intermediate minimum on the potential energy surface for the gas-phase ligand exchange Al(C2H5)F2 + Zn(C2H5)2 → Al(C2H5)2F + Zn(C2H5)F, in the singlet state, with the new bonds and those yet to be cleaved
functional: PBE0-D3(BJ)//ωB97X-D3(BJ)
remark: not checked against measurements
enthalpy at 298 K relative to the separated reactants: -75.6 kJ/mol

bare monoclinic HfO2(-111), surface Hf atom (bonded to 6 O, and to F of the adsorbate; 0.9 Å below the adsorbate-free surface's top heavy atom) beside intact adsorbed ClF3, coverage 0.76 per nm²
functional: r2SCAN on r2SCAN+rVV10 geometries
remark: at best metastable, as a reacted form is lower
Bader charge of Hf (ground state): 2.64 e
Bader charge of Hf (with the core hole, counting its charge): 2.80 e